First-principles data

HISS predicts that Ti8C3N4 [C2/m] has an electronic density of states near the Fermi level (within about 0.4 eV) of 0.231 states/eV per atom.
DFT-PBEsol gives the W4MoSi10(001) surface [C2/m] (14.8 Å thick layer) a work function φ of 5.08 eV.
r2SCAN+rVV10 gives a (110)-oriented surface of gallium orthovanadate (GaVO4) [Cmcm] (13.8 Å thick layer) an electron affinity χ of 3.86 eV.
DFT (r2SCAN) gives F substituting for O in Bi3Se3O [P63/m] (1 in 4) (remark: doubtful) an electronic density of states near the Fermi level (within about 0.4 eV) of 0.378 states/eV per atom.
DFT (r2SCAN) gives HgZn3S3Te [Cm] a unit-cell edge length a of 15.05 Å, a b-axis length of 3.991 Å and a unit-cell parameter c of 6.930 Å.
PET-OMat-S (machine-learned potential) gives Cu_Rh in A15 Cr3Rh (1/8 substitution) a ΔE_sub of 0.85 eV.
r2SCAN+SOC predicts that BaCaZn [C2/m] (remark: doubtful: it includes the strain energy of another functional's geometry) has an E_form of -0.11 eV atom⁻¹.
vdW-DF3-opt1 predicts that the Sc3HfCu2(110) surface [P4/mmm] (9.0 Å thick layer) has an electronic density of states near the Fermi level (within about 0.2 eV) of 1.188 states/eV per atom.
hybrid DFT (HSE06) gives the (100) surface of Hg2SeTe [P-4m2] (20.2 Å film) an electron affinity χ of 4.86 eV.
hybrid DFT (HSE06) predicts that CaZrAsPO8 [Cm] has a mixing energy relative to CaZrP2O8 and CaZrAs2O8 in the C2/m structure of 5.305 meV/atom.
hybrid DFT (HSE06) gives the (010) surface of Sc3AsTe3 [P21/m] (3.9 Å film) a calculated bandgap of 1.60 eV.
DFT-PBEsol gives Br_F (2-fold site) in ytterbium(III) fluoride (YbF3) [Pnma] (1/24 substitution) a ΔV/V (per-atom volumes) of 5.074 %.
DFT-PBEsol predicts that the BaPdO3(11-20) surface [P63mc] (8.5 Å thick layer) has an E_surf of 0.74 J/m^2.
hybrid DFT (HSE06) gives the (101) surface of Nb4BSi [P4/mcc] (5.7 Å film) (remark: doubtful: it includes the strain energy of another functional's geometry) an E_surf of 2.90 J/m^2.
DFT (LDA) gives the Pu2Ni2Sn(100) surface [P4/mbm] (7.0 Å thick layer) (remark: not the ground state) a magnetization M of 2.11 μ_B/atom.
HISS gives the Ba3SiI2(010) surface [Fddd] (6.9 Å thick layer) (remark: doubtful: it includes the strain energy of another functional's geometry) an E_surf of 0.27 J/m^2.
DFT (r2SCAN) predicts that MnFeSi2 [P4/mmm] has a unit-cell edge length a of 3.885 Å and a unit-cell parameter c of 2.737 Å.
DFT (r2SCAN) predicts that the LaYInGa(110) surface [P4mm] (10.4 Å thick layer) has a work function φ of 3.19 eV.
DFT (r2SCAN) gives Ni6TiSi2Ge2 [Amm2] an electronic density of states near the Fermi level (within about 0.4 eV) of 0.541 states/eV per atom and a mixing energy relative to Ni6TiGe4 and Ni6TiSi4 in the P-6m2 structure of -12.16 meV/atom.
PET-OMat-S (machine-learned potential) gives Y2CoNi3Si4 [P-4m2] a volume per atom of 14.8 Å^3/atom.
HSEsol predicts that ReSeTe [P-1] has a calculated E_g^dir of 1.448 eV.
PET-MAD-S 1.6 (machine-learned potential) predicts that SrMgAl2Si2 [P-3m1] has a v_t (polycrystal) of 3.009 km s⁻¹ and a Debye temperature from elastic constants of 363.8 K.
DFT-PBEsol predicts that the IrNi4Zn5(110) surface [P4/mmm] (6.2 Å thick layer) (remark: doubtful) has an electronic density of states near the Fermi level (within about 0.2 eV) of 0.670 states/eV per atom.
hybrid DFT (HSE06) predicts that Ru4CuAl5 [P4/mmm] has an electronic density of states near the Fermi level (within about 0.2 eV) of 0.390 states/eV per atom.